First-principles data

Task: estimate the HSE06 result for a (10-10)-oriented Sc2HfB6 surface [P6/mmm, #191] (t_film = 14.1 Å).
Answer: work function 3.72 eV

Q: What does HSE06 give for Ca2FePbO6 [P21/c, #14] (remark: not the ground state)?
A: The calculated widest gap near the Fermi level is 1.516 eV, the calculated gap between filled and empty levels is 1.516 eV and the largest spin moment on one atom is 3.443 μB.

Q: What does mBEEF give for W replacing Ti (W_Ti) in TiNb6Ga [Amm2, #38] (1 of 4 replaced) (remark: doubtful: it includes the strain energy of another functional's geometry)?
A: The substitution energy is 0.41 eV.

Q: What does r²SCAN give for a (10-10)-oriented Ta2Co3Sn surface [P63/mmc, #194] (t_film = 12.9 Å)?
A: The density of states within about 0.2 eV of the Fermi level is 1.161 states/eV per atom.

Task: estimate the r²SCAN result for the (101) surface of Hf5RhSb2 [I4/mcm] (12.2 Å film).
Answer: surface energy 1.58 J/m2

Task: estimate the PBEsol result for a (110)-oriented MgPdAuZn surface [F-43m, #216] (t_film = 13.3 Å).
Answer: work function 4.40 eV

Q: What does WC give for PtPd2Ag6 [C2/m, #12]?
A: The density of states within about 0.4 eV of the Fermi level is 0.339 states/eV per atom.

Q: What does PET-MAD-S 1.6 (machine-learned potential) give for BaSrPtSi [R3m]?
A: The elastic constant C44 is 1.25 GPa and the Poisson's ratio (Hill average) is 0.332.

Task: estimate the PET-OMat-S (machine-learned potential) result for a (100)-oriented Fe5Co4Ge surface [C2/m, #12] (t_film = 17.2 Å).
Answer: surface energy 2.74 J/m2

Q: What does mBEEF give for P replacing B (P_B) in CuBC4N4 (copper(I) tetracyanoborate) [P-43m, #215] (1 of 4 replaced)?
A: The calculated widest gap near the Fermi level is 2.888 eV and the calculated gap between filled and empty levels is 2.888 eV.

Task: estimate the r²SCAN result for a neutral N monovacancy (V_N) in In5N2PAs2 [Imm2, #44] (30-atom host supercell).
Answer: density of states within about 0.4 eV of the Fermi level 0.139 states/eV per atom

Task: estimate the PET-MAD-S 1.6+D3(BJ) (machine-learned potential) result for Sr replacing K (Sr_K) (site 1 of 2) in K2PbZrSe4 [P2/m, #10] (1 of 8 replaced).
Answer: substitution energy -0.64 eV

Q: What does LDA give for a 2D sheet of Li2HfBr6 [P-31m, #162] (2-layer)?
A: The electron affinity is 4.23 eV.

Q: What does HSE06 give for a neutral In monovacancy (V_In) (site 1 of 6) in In6NP3As2 [Cm, #8] (36-atom host supercell)?
A: The calculated gap between filled and empty levels is 0.000 eV.

Task: estimate the r²SCAN result for As substituting for Se (site 2 of 2) in LaLuCu2O2Se2 [P4mm] (1 in 8).
Answer: substitution energy 1.21 eV

Q: What does HSE06 give for a neutral Pd vacancy (next to 5 Au, 4 Pd and 3 Sc) in Sc2Pd5Au5 [C2/m] (36-atom cell)?
A: The density of states within about 0.4 eV of the Fermi level is 0.252 states/eV per atom.

Task: estimate the WC result for a neutral Se-on-Sn antisite defect (Se_Sn) in YIn2SnSe4 [P2/m, #10] (32-atom cell, μi = μi(pure element)) (remark: doubtful: it includes the strain energy of another functional's geometry).
Answer: formation energy 1.40 eV

Task: estimate the rMS-RPBEl result for La2Pt6PdB [R-3m].
Answer: density of states within about 0.4 eV of the Fermi level 0.538 states/eV per atom

Task: estimate the optB86b-vdW result for Sb replacing Se (Sb_Se) (next to 3 Pt) in Sn3PtS6Se2 [P3m1, #156] (1 of 6 replaced) (remark: doubtful: it includes the strain energy of another functional's geometry).
Answer: substitution energy 0.81 eV

Q: What does HSE06 give for K2AgSb [Cmcm, #63]?
A: The bulk modulus is 18 GPa.

Q: What does r²SCAN give for Al replacing B (Al_B) in YMn2B2 [I4/mmm, #139] (1 of 10 replaced)?
A: The substitution energy is 1.19 eV.

Q: What does r²SCAN give for Mn replacing Mg (Mn_Mg) in layered hexagonal MgMoN2 (12.5% Mn doping)?
A: The net spin moment of the cell is 5 μB and the largest spin moment on one atom is 4.121 μB.

Q: What does HSE06 give for a neutral N vacancy (site 1 of 3) in Sr2LaNbN4 [Pmn21] (32-atom cell)?
A: The largest shift of a host atom is 0.281 Å.

Q: What does EAM (force field) give for a (110)-oriented MoAl surface [Fd-3m, #227] (t_film = 4.4 Å)?
A: The surface energy is 1.36 J/m2.